- NaDyTi2O6 (Pmn21): r2SCAN hydrostatic piezoelectric coefficient 13.3 pC/N, least principal strain coefficient in a field along the polar axis -3.8 pC/N, largest piezoelectric shear coefficient 120.9 pC/N, largest coupling of a shear thickness vibration 48.5 %
- PdP8 (C2/m): HSE06 calculated least direct gap 1.10 eV
- NbI3Cl2 (Imm2): r2SCAN+rVV10 net moment 0.00 μB per atom
- LaH (Fm-3m): anisotropic Eliashberg theory in PBEsol superconducting temperature by anisotropic Eliashberg theory 0.0 K